Calculated properties

| Compound | Case | Theory | Remark | Result |
|---|---|---|---|---|
| P segregated at the Σ7 (321)[-111] symmetric tilt grain boundary in fcc Rh | one solute atom per 0.81 nm² | r2SCAN meta-GGA | this method missed its lab check | solute segregation energy to the lowest-energy site from a substitutional site in bulk Rh (negative if bound) -1.68 eV |
| S at the Rh(111)/α-Al2O3(0001) coincidence interface with Al-terminated α-Al2O3 | substituting for Rh 2.9 Å from the interface plane, one solute atom per 0.75 nm², matched at 3:1 surface cells, rotated by 30°, Al2O3 strained by -2.2% and -2.2% | r2SCAN meta-GGA | not checked against measurements; an idealized interface, with no sites tried inside the Al2O3; the cell's two interfaces act on each other across the thin layer; the host has moments that may be an artifact | segregation energy from substitutional solution in bulk rhodium (negative when the solute is bound) -0.12 eV |
| Ti at the coincidence interface of Rh(111) with cubic (3C) SiC(111) terminated by Si | substituting on the most compressed Rh site, one solute atom per 0.75 nm², matched at 4:3 surface cells, rotated by 30°, SiC strained by 0.7% and 0.7% | r2SCAN meta-GGA | not checked against measurements; an idealized interface, with no sites tried inside the SiC | segregation energy from substitutional solution in bulk rhodium (negative when the solute is bound) -0.05 eV |
| Mo at the Rh(111)/TiN(111) coincidence interface with Ti-terminated TiN | one solute atom per 1.00 nm², matched at 16:13 surface cells, rotated by 13.9°, TiN strained by -0.4% and -0.4% | RPBE | not checked against measurements; an idealized interface, with no sites tried inside the TiN | solute segregation energy to the lowest-energy site from a substitutional site in bulk Rh (negative if bound) 0.19 eV |